DFT results

Within PBEsol, the (001) surface of CsTlF2 in C2/m (5.4 Å film) is found to have a surface energy γ of 0.15 J/m2. Within r²SCAN, the (1 1 0) facet of La-Ag-In-Ga compound LaAgInGa in F4̄3m (5.0 Å thick layer) is found to have a surface energy γ of 0.76 J/m2. The (1 1 0) facet of Sr-Ca-Zn compound Sr₅CaZn₄ in P4/mmm (5.4 Å thick layer) was studied in PET-MAD-S 1.6 (machine-learned potential), where its surface energy γ equals 0.51 J/m2. The (0 1 0) facet of Nb-Mo compound NbMo₄ in Fmmm (6.7 Å thick layer) was studied in HISS (remark: doubtful: it includes the strain energy of another functional's geometry), where its surface energy γ equals 3.42 J/m2. Within r2SCAN+D3(BJ)-ATM, the (0 1 0) facet of La-Y-Pd-In compound LaYPd₂In₄ in Amm2 (11.4 Å thick layer) (remark: doubtful: it includes the strain energy of another functional's geometry) is found to have a surface energy γ of 1.26 J/m2. Within r2SCAN+SOC, the (110) surface of ZrAuGa in F-43m (4.4 Å film) (remark: doubtful: it includes the strain energy of another functional's geometry) is found to have a surface energy γ of 1.74 J/m2. The (0 0 1) facet of Sc-Ti-In compound Sc₅TiIn₆ in Immm (6.6 Å thick layer) was studied in HSE06 (remark: doubtful: it includes the strain energy of another functional's geometry), where its surface energy γ equals 1.09 J/m2. The (0 0 1) facet of hafnium cobalt nitride (Hf₂CoN₂) in I4/mmm (5.8 Å thick layer) was studied in r2SCAN+SOC (remark: doubtful: it includes the strain energy of another functional's geometry), where its surface energy γ equals 1.38 J/m2. Within PBEsol, the C49 ZrSi₂(1 0 0) surface (3.7 Å thick layer) is found to have a surface energy γ of 2.16 J/m2. The (101̄0) facet of La-Co-Zn compound LaCoZn in P6̄2m (6.1 Å thick layer) was studied in PBEsol, where its surface energy γ equals 1.26 J/m2. The (001) surface of SrPb2F6 in Immm (6.2 Å film) was studied in rev-vdW-DF2 (remark: doubtful: it includes the strain energy of another functional's geometry), where its surface energy γ equals 0.40 J/m2. Within HSE06, the (1 1 0) facet of Sc-Ti-In compound ScTi₄In₅ in P4/mmm (8.5 Å thick layer) (remark: doubtful: it includes the strain energy of another functional's geometry) is found to have a surface energy γ of 1.13 J/m2. The (0 1 0) facet of Sr-Pd-Au-In compound Sr₂PdAuIn₄ in Amm2 (11.4 Å thick layer) was studied in PBEsol, where its surface energy γ equals 0.92 J/m2. the Ta₃O₇F(0 1 0) surface in Cmmm (5.3 Å thick layer) was studied in r2SCAN+D3(BJ), where its surface energy γ equals 1.71 J/m2. Within vdW-DF3-opt1, the (101) surface of HfTa4Nb5 in P4/mmm (12.9 Å film) (remark: doubtful: it includes the strain energy of another functional's geometry) is found to have a surface energy γ of 2.54 J/m2. Within WC, the Heusler HfNi₂Al(1 1 0) surface in Fm3̄m (4.3 Å thick layer) (remark: doubtful: it includes the strain energy of another functional's geometry) is found to have a surface energy γ of 2.16 J/m2.